Calculated properties

Compound & Space group & Case & Method & Remark & Result \\
\hline
La$_{2}$RbCsO$_{4}$ & P$\bar{6}$m2 & - & DFT-r2SCAN & - & shear modulus (Hill average) 32.69 GPa; Young's modulus (Hill average) 85.03 GPa; elastic constant C11 154.3 GPa; elastic constant C12 58.58 GPa; elastic constant C13 31.52 GPa \\
Sn$_{2}$HfS$_{6}$ & P$\bar{3}$1m & - & MACE-MPA-0+D3(BJ) (machine-learned potential) & - & shear modulus (Hill average) 24.64 GPa; Young's modulus (Hill average) 63.04 GPa; elastic constant C11 130.8 GPa; elastic constant C12 46.40 GPa; elastic constant C13 20.96 GPa; elastic constant C33 49.48 GPa \\
Fe$_{2}$CaC$_{2}$ & I4/mmm & - & PET-OMat-S (machine-learned potential) & - & shear modulus (Hill average) 66.45 GPa; Young's modulus (Hill average) 166.6 GPa; elastic constant C11 289.4 GPa; elastic constant C12 84.32 GPa; elastic constant C13 36.63 GPa; elastic constant C33 168.9 GPa \\
SnAu$_{4}$Ba & F$\bar{4}$3m & - & PET-OMat-S (machine-learned potential) & - & shear modulus (Hill average) 6.02 GPa; Young's modulus (Hill average) 17.60 GPa; elastic constant C11 85.28 GPa; elastic constant C12 74.32 GPa; elastic constant C44 6.40 GPa; Poisson's ratio (Hill average) 0.462 \\
Mn5CoNi & R3m & - & PET-OMat-S (machine-learned potential) & - & shear modulus (Hill average) 86.88 GPa; Young's modulus (Hill average) 203.9 GPa; elastic constant C11 269.2 GPa; elastic constant C12 52.40 GPa; elastic constant C13 1.25 GPa; elastic constant C33 289.8 GPa \\
In$_{2}$SrO$_{4}$ & R$\bar{3}$m & - & r²SCAN+D3(BJ) & - & shear modulus (Hill average) 33.44 GPa; Young's modulus (Hill average) 91.24 GPa; elastic constant C11 137.2 GPa; elastic constant C12 87.07 GPa; elastic constant C13 92.42 GPa \\
Cd$_{4}$HfSc$_{3}$ & P4/mmm & with the lattice vectors of Sc$_{3}$HfZn$_{4}$ & DFT-r2SCAN & - & shear modulus (Hill average) 51.27 GPa; Young's modulus (Hill average) 138.9 GPa; elastic constant C11 183.3 GPa; elastic constant C12 146.6 GPa; elastic constant C13 147.7 GPa; elastic constant C33 180.5 GPa \\
ZnSnCl6 & P-3 & - & PET-MAD-S 1.6+D3(BJ) (machine-learned potential) & - & shear modulus (Hill average) 6.95 GPa; Young's modulus (Hill average) 18.94 GPa; highest zone-centre vibration of the computed cell 380.7 cm⁻¹; energy relative to the R-3 order -3.299 meV/atom; Poisson's ratio (Hill average) 0.362; longitudinal speed of sound in a polycrystal 3.037 km/s \\
MgCu2SnTe4 & I-42m & - & WC & - & shear modulus (Hill average) 17.74 GPa; Young's modulus (Hill average) 47.84 GPa; elastic constant C11 66.48 GPa; elastic constant C12 44.71 GPa; elastic constant C13 45.13 GPa; elastic constant C33 69.88 GPa \\
PbMn$_{2}$YSi & I4mm & - & MACE-MPA-0 (machine-learned potential) & not the ground state & shear modulus (Hill average) 37.58 GPa; Young's modulus (Hill average) 93.67 GPa; elastic constant C11 93.99 GPa; elastic constant C12 64.31 GPa; elastic constant C13 42.66 GPa; elastic constant C33 77.10 GPa \\
Y₃MnAl₃Sn₂ & P6̄2m & - & MACE-MPA-0 (machine-learned potential) & - & shear modulus (Hill average) 43.66 GPa; Young's modulus (Hill average) 109.6 GPa; elastic constant C11 111.1 GPa; elastic constant C12 47.02 GPa; elastic constant C13 53.40 GPa; elastic constant C33 150.1 GPa \\
Ti6Sc2N & P-3m1 & - & DFT-PBEsol & - & shear modulus (Hill average) 48.19 GPa; Young's modulus (Hill average) 125.1 GPa; elastic constant C11 156.9 GPa; elastic constant C12 85.90 GPa; elastic constant C13 61.32 GPa; elastic constant C33 196.2 GPa \\
ZnZrMg & P4/nmm & - & PET-MAD-S 1.6 (machine-learned potential) & doubtful: it relaxed to a cell whose proportions differ from the given one's by over 8% & shear modulus (Hill average) 32.36 GPa; Young's modulus (Hill average) 83.11 GPa; elastic constant C11 98.10 GPa; elastic constant C12 46.47 GPa; elastic constant C13 52.41 GPa; elastic constant C33 80.21 GPa \\
NiRuMo$_{2}$Si$_{2}$ & F$\bar{4}$3m & - & MACE-MPA-0 (machine-learned potential) & - & shear modulus (Hill average) 58.00 GPa; Young's modulus (Hill average) 158.8 GPa; highest zone-centre vibration of the computed cell 312.6 cm⁻¹; energy relative to the R3m order -1.152 meV/atom; Poisson's ratio (Hill average) 0.369; longitudinal speed of sound in a polycrystal 6.217 km/s \\
CrRbS$_{2}$O$_{8}$ & P$\bar{3}$ & - & CHGNet 0.3.0 (machine-learned potential) & - & shear modulus (Hill average) 18.11 GPa; Young's modulus (Hill average) 43.05 GPa; elastic constant C11 53.08 GPa; elastic constant C12 7.45 GPa; elastic constant C13 14.54 GPa; elastic constant C33 31.32 GPa \\
Fr2Pt2Br3Cl3 & R-3m & - & PET-MAD-S 1.6 (machine-learned potential) & - & shear modulus (Hill average) 24.58 GPa; Young's modulus (Hill average) 64.06 GPa; elastic constant C11 86.21 GPa; elastic constant C12 36.14 GPa; elastic constant C13 40.87 GPa; elastic constant C33 79.42 GPa \\
NiTe & I4/m & - & SevenNet-l3i5 (machine-learned potential) & - & shear modulus (Hill average) 18.95 GPa; Young's modulus (Hill average) 52.56 GPa; elastic constant C11 87.98 GPa; elastic constant C12 73.34 GPa; elastic constant C13 59.16 GPa; elastic constant C33 145.8 GPa \\
Zr2HfTaC2N2 & C2/m & - & SevenNet-0 (machine-learned potential) & - & shear modulus (Hill average) 116.3 GPa; Young's modulus (Hill average) 303.0 GPa; Poisson's ratio (Hill average) 0.302; longitudinal speed of sound in a polycrystal 6.353 km/s; transverse speed of sound in a polycrystal 3.384 km/s; elastic Debye temperature 489.8 K \\
Pt$_{2}$Y$_{2}$O$_{5}$ & P4$_{2}$/m & - & DFT-PBEsol & - & shear modulus (Hill average) 51.35 GPa; Young's modulus (Hill average) 139.4 GPa; elastic constant C11 228.7 GPa; elastic constant C12 111.0 GPa; elastic constant C13 122.1 GPa \\
AlMo$_{4}$Ti & C2/m & - & PET-OMat-S (machine-learned potential) & - & shear modulus (Hill average) 72.07 GPa; Young's modulus (Hill average) 191.3 GPa; Poisson's ratio (Hill average) 0.328; longitudinal speed of sound in a polycrystal 5.902 km/s; transverse speed of sound in a polycrystal 2.988 km/s; elastic Debye temperature 398.1 K \\
Cs2TiCl2Br4 & I4/mmm & - & SevenNet-0 (machine-learned potential) & - & shear modulus (Hill average) 2.73 GPa; Young's modulus (Hill average) 7.44 GPa; elastic constant C11 12.77 GPa; elastic constant C12 5.92 GPa; elastic constant C13 8.06 GPa; elastic constant C33 12.30 GPa \\
HgS & R3m & - & DFT-r2SCAN & - & shear modulus (Hill average) 14.53 GPa; Young's modulus (Hill average) 40.25 GPa; elastic constant C11 79.59 GPa; elastic constant C12 51.51 GPa; elastic constant C13 43.22 GPa; elastic constant C33 89.54 GPa \\
CdLi$_{2}$SiSe$_{4}$ & I$\bar{4}$2m & - & SevenNet-0 (machine-learned potential) & - & shear modulus (Hill average) 12.26 GPa; Young's modulus (Hill average) 32.43 GPa; elastic constant C11 45.92 GPa; elastic constant C12 29.04 GPa; elastic constant C13 23.37 GPa; elastic constant C33 35.25 GPa \\
In$_{2}$BaO$_{4}$ & P2$_{1}$/m & - & SevenNet-0 (machine-learned potential) & - & shear modulus (Hill average) 36.26 GPa; Young's modulus (Hill average) 96.70 GPa; Poisson's ratio (Hill average) 0.333; longitudinal speed of sound in a polycrystal 4.818 km/s; transverse speed of sound in a polycrystal 2.409 km/s; elastic Debye temperature 317.0 K \\